Q: What does r²SCAN+rVV10 give for rock salt-type GaN:Li,Hf (8.33% Li, 16.7% Hf, relative to all cations) (zero stress, one Ga36Hf8Li4N48 special quasirandom structure (SQS))?
A: The N effective coordination number is 5.6 and the mean bond length around N is 2.127 Å.